Be7 N6 Si1 (P31m) by r2SCAN -> static k value 13.0
WMo2Se6 (P-6m2) by r²SCAN+D4 -> smallest energy separation to the next band among states near the valence band maximum 0.11 eV, mh* along the lightest direction 0.72 m0, mh* along the heaviest direction 3.67 m0, energy separation to the next band at the valence band maximum 0.38 eV, average in-plane mh* 0.72 m0